[transition-state theory on r2SCAN+rVV10] amorphous MoO₃ with 4.1 OH/nm² (model of the native oxide on Mo), reaction [C2H5O]* + Hf(NMe2)4 → NMe2* + [C2H5O]Hf(NMe2)3 (Hf(NMe2)4 = tetrakis(dimethylamido)hafnium) at a full inhibitor layer of ethanol (bound by EtOH + OH* → C2H5O* + H2O; 3.4 per nm²), less one molecule per cell,, in-plane cell area 1.46 nm², pressure of the gas 10 Pa (remark: not checked against measurements; a higher saddle may lie on the way; a structure isn't fully relaxed; from a constrained structure, not a true saddle; one patch of a glass that a learned potential made; with estimated vibrations): log10 of the prefactor of the reaction from the adsorbed state in s⁻¹ (250 °C) = 13.1, log10 of the rate constant of the reaction from the adsorbed state in s⁻¹ (250 °C) = 7.7
[transition-state theory on r2SCAN+rVV10] a-Si₃N₄ with an areal density of 4.3 per nm² for NH₂ and 4.3 per nm² for NH, reaction [C11H19O2]* + MoO2Cl2 → Cl* + [C11H19O2]MoO2Cl at a full inhibitor layer of 2,2,6,6-tetramethyl-3,5-heptanedione (enol) (bound by Hthd + NH2* → C11H19O2* + NH3; 1.7 per nm²), in-plane cell area 1.16 nm², pressure of the gas 10 Pa (remark: not checked against measurements; from a constrained structure, not a true saddle; its edge-sharing tetrahedra may be unusually reactive; one patch of a glass that a learned potential made; the slab has a lower form; with estimated vibrations): log10 of the prefactor of the reaction from the adsorbed state in s⁻¹ (400 °C) = 12.4, log10 of the rate constant of the reaction from the adsorbed state in s⁻¹ (400 °C) = -12.5
[transition-state theory on r2SCAN+rVV10] bare W(110), reaction Mo(CO)6 → Mo(CO)5* + CO* at a full inhibitor layer of bis(dimethylamino)dimethylsilane (bound by SiMe2(NMe2)2 → SiC4H12N* + C2H6N*; 1.3 per nm²), less one molecule per cell,, 1.48 nm² cell, gas at 10 Pa (remark: not checked against measurements; an unconfirmed saddle; with estimated vibrations): log10 of the prefactor of the reaction from the adsorbed state in s⁻¹ (250 °C) = 13.1, log10 of the rate constant of the reaction from the adsorbed state in s⁻¹ (250 °C) = 12.6
[transition-state theory on r2SCAN+rVV10] clean (110) surface of molybdenum, reaction [O]* + Mo(CO)6 → [O]Mo(CO)5* + CO at a full inhibitor layer of butanoic acid (bound by nPrCOOH → C4H7O* + O* + ½ H2; 3.9 per nm²), less one molecule per cell,, in-plane cell area 1.54 nm², pressure of the gas 10 Pa (remark: not checked against measurements; from a constrained structure, not a true saddle; with estimated vibrations): log10 of the prefactor of the reaction from the adsorbed state in s⁻¹ (250 °C) = 13.1, log10 of the rate constant of the reaction from the adsorbed state in s⁻¹ (250 °C) = 3.4